Calculations on the reaction O-H* + Ta(NMe2)5 → O-Ta(NMe2)4* + HNMe2 (Ta(NMe2)5 = pentakis(dimethylamido)tantalum) on amorphous SiO2 with 4.1 OH per nm² (1.45 nm² cell, gas at 10 Pa) with transition-state theory on ωB97M-V//r2SCAN+rVV10 (remark: r2SCAN+rVV10 missed its lab check on sticking probabilities; a lower path may exist; one patch of a glass that a learned potential made; the slab has a lower form) yield a lg(r_net / s⁻¹) per site, competing pathways excluded, T = 150 °C of 4.1, a lg(r_net / s⁻¹) per site, competing pathways excluded, T = 250 °C of 4.1, a lg(r_net / s⁻¹) per site, competing pathways excluded, T = 350 °C of 4.0 and a lg(r_net / s⁻¹) per site, competing pathways excluded, T = 450 °C of 3.9.